First-principles data

Crystal & Symmetry & System & Theory & Result \\
\hline
ordered Al$_{0.5}$Ga$_{0.5}$Te & #8 & - & rVV10 & computed direct gap E$_g$,dir 0.559 eV \\
K5CoSeO2 & P4/mmm, #123 & - & DFT (r2SCAN) & B$_0$ 27 GPa \\
K$_2$BaMnV$_2$O$_8$ & #164 & - & DD-RSH-CAM & maximum local spin moment 4.675 μ_B \\
Sc2GeS4 & Fd-3m & on the lattice of Sc2GeSe4 & DFT (r2SCAN) & VRH Poisson's ratio 0.414; polycrystalline longitudinal sound velocity 4.199 km/s; polycrystalline shear wave velocity 1.607 km/s; θ$_D$ from the mean sound velocity 183.5 K \\
MnFe & #183 & - & rev-vdW-DF2 & magnetic moment per atom 2.70 μ_B/atom \\
ScNbMnFe & P42/mmc & - & PET-OMat-S (machine-learned potential) & enthalpy of formation -0.05 eV per atom \\
CO$_2$ phase III & - & -1.2% uniaxial deformation along [100] & PBEsol+D3 & m$_h$* (harmonic average over directions) 2.529 m₀ \\
CuAg$_5$Sn$_2$ & #6 & - & DFT-LDA & N(E) within ~0.2 eV of E$_F$ 0.273 states/eV per atom \\